* Ca2SnO4 (Pbam), point defect B_Sn, 1 out of 4: DD-RSH-CAM (remark: doubtful) calculated widest gap near the Fermi level 3.972 eV; vs experiment: undoped Ca2SnO4 (Pbam): band gap = 5.05 eV
* Ba2Mn2Rh2As3P (C2): PBEsol+DMFT largest lasting moment of a d shell in the paramagnet 1.213 μB, largest instantaneous moment of a d shell 2.350 μB, mass enhancement of the quasiparticles 2.053
* TiRhCo4 (F-43m), point defect Mg_Ti, 1 out of 4: GGA-PBEsol (remark: doubtful) substitution energy 1.6 eV
* CdO, (10-10)-oriented slab, thickness t ≈ 13 Å: HSEsol calculated band gap 1.2 eV
* FrYPo2 (P6_3/mmc), neutral point defect H_i, 32 atoms/cell: GGA-PBEsol (remark: doubtful: the moment doesn't fit the electron count, so bands are partly filled on this k-mesh) net spin moment of the cell 0.556 μB, largest spin moment on one atom 0.126 μB
* InTaO4 (C2/m), (001) slab, film 6.6 angstroms in thickness: vdW-DF-cx ionization energy 8.1 eV
* Ga3Al4P2As5 (I-4m2), neutral point defect P_Ga (next to 2 As and 2 P), 28-atom supercell, elemental reference states: LDA (remark: doubtful: it includes the strain energy of another functional's geometry) formation energy 2.4 eV
* GaAl2Sb3 (Cc), B substituting for Ga, 1 in 6: r²SCAN lattice constant a 7.491 Å, lattice constant b 12.98 Å, lattice constant c 7.478 Å, mean distance from the doped site to its 4 nearest neighbours 2.364 Å, change in volume per atom -2.351 %
* Sr2PdCuAs2 (P-6m2): HSE (remark: doubtful: it includes the strain energy of another functional's geometry) formation energy -1.0 eV/atom
* Rb2Cu2Mn2TeS3 (C2): r²SCAN (remark: not the ground state) volume 24 Å³/atom
* Mg3Pd2In (P4/mmm), (110) slab, film 8.7 angstroms in thickness: r2SCAN+SOC density of states within about 0.2 eV of the Fermi level 0.430 states/eV per atom
* YScGa (P4/nmm): GGA-PBEsol elastic constant C33 99.98 GPa, elastic constant C44 28.15 GPa, Poisson's ratio (Hill average) 0.352